Computed values

gallium zinc oxide (amorphous, 1 Ga per 1 Zn), Ga atom (bonded to 4 O at 1.78 to 1.89 Å) (the lower in coupling of 2 such), no defects, quench #4 by r²SCAN (remark: such values missed their lab check; a learned potential made the glass) -> quadrupole coupling C_Q of ⁷¹Ga -18.6 MHz, field-gradient asymmetry η 0.71
indium gallium oxide (amorphous, 1 In per 2 Ga), Ga atom (bonded to 5 O at 1.85 to 2.10 Å), no defects, quench #7 by HSE06 on r²SCAN geometries (remark: such values missed their lab check; a learned potential made the glass) -> quadrupole coupling C_Q of ⁷¹Ga -29.5 MHz
a-In–Ga–Zn–O with cation ratio In:Ga:Zn = 3:2:1, Ga atom (with a share of the trapped electrons; neighbours O at 1.85, 1.88 and 1.98 Å; nearest metal In at 2.88 Å; 1.82 Å from the defect) at an O vacancy (charge 0; the missing O was bonded to 1 In and 2 Ga; nearest metals In at 1.7 Å, Ga at 1.8 Å, Ga at 2.6 Å, Ga at 3.1 Å and In at 3.8 Å) by LAK on r²SCAN geometries (remark: such values missed their lab check; a learned potential made the glass) -> quadrupole coupling C_Q of ⁷¹Ga 24.6 MHz, field-gradient asymmetry η 0.81
a-In–Ga–Zn–O with cation ratio In:Ga:Zn = 1:3:6, Ga atom (bonded to 4 O; 3.05 Å from the defect) at an O vacancy (charge 0; the missing O was bonded to 1 Ga and 3 Zn; nearest metals Zn at 1.5 Å, Ga at 2.2 Å, Zn at 2.4 Å, Zn at 2.6 Å and Ga at 3.1 Å) by HSE06 on r²SCAN geometries (remark: such values missed their lab check; a learned potential made the glass; it may ionize in a larger cell) -> quadrupole coupling C_Q of ⁷¹Ga -16.8 MHz
a-In–Ga–Zn–O with cation ratio In:Ga:Zn = 1:4:1, Ga atom (bonded to 4 O; 3.54 Å from the defect) at an O vacancy holding two H (charge 0; as two H on metals; the missing O was bonded to 2 Ga and 1 Zn; nearest metals Ga at 1.8 Å, Ga at 2.4 Å, Zn at 2.6 Å, Ga at 3.0 Å and Ga at 3.6 Å) by r²SCAN (remark: such values missed their lab check; a learned potential made the glass; includes a lasting rearrangement of the glass) -> quadrupole coupling C_Q of ⁷¹Ga 20.2 MHz, field-gradient asymmetry η 0.85
indium gallium oxide (amorphous, 1 In per 5 Ga), Ga atom (bonded to 5 O; 3.07 Å from the defect) at an O vacancy holding one H (charge -1; as H on metal; the missing O was bonded to 1 In and 2 Ga; nearest metals Ga at 1.7 Å, In at 1.9 Å, Ga at 2.1 Å, Ga at 3.1 Å and Ga at 3.6 Å) by LAK on r²SCAN geometries (remark: such values missed their lab check; a learned potential made the glass; metals trap two of the electrons, and in HSE06 such forms are almost never as stable as charge +1) -> quadrupole coupling C_Q of ⁷¹Ga -18.3 MHz
gallium zinc oxide (amorphous, 1 Ga per 2 Zn), Ga atom (bonded to 4 O; 3.64 Å from the defect) at interstitial H (charge -1; as H on metal; nearest metals Ga at 1.6 Å, Zn at 2.9 Å, Zn at 3.1 Å, Ga at 3.2 Å and Zn at 3.4 Å) by r²SCAN (remark: such values missed their lab check; a learned potential made the glass; usually not the lowest form at this charge; the sign means little, as η is near 1) -> quadrupole coupling C_Q of ⁷¹Ga 15.3 MHz, field-gradient asymmetry η 0.98
a-In–Ga–Zn–O with cation ratio In:Ga:Zn = 2:3:1, Ga atom (bonded to 4 O; to 5 O without the defect; 2.40 Å from the defect) at an O vacancy holding one H (charge +1; as H on metal; the missing O was bonded to 3 In and 1 Ga; nearest metals In at 2.3 Å, In at 2.4 Å, Ga at 2.4 Å, In at 2.5 Å and Ga at 2.8 Å) by HSE06 on r²SCAN geometries (remark: such values missed their lab check; a learned potential made the glass) -> quadrupole coupling C_Q of ⁷¹Ga 13.4 MHz